Simulation summary

Calculations on NbPd2 [Immm, #71] (P = 4 GPa) with HSE06 (remark: without LO-TO splitting) yield a highest optical phonon frequency at Γ of 207 cm^-1.
With PBEsol, we obtain for RhAu [I4_1/amd, #141] (at the lattice parameters of RhPt) (remark: without LO-TO splitting) a highest optical phonon frequency at Γ of 237 cm^-1.
With PBEsol, we obtain for Pb7SnSe8 [Fm-3m, #225] (remark: without LO-TO splitting) a highest optical phonon frequency at Γ of 146 cm^-1.
Calculations on K2Na2SnO4 [C2/m, #12] with SevenNet-l3i5+D3(BJ) (machine-learned potential) (remark: without LO-TO splitting) yield a highest optical phonon frequency at Γ of 503 cm^-1.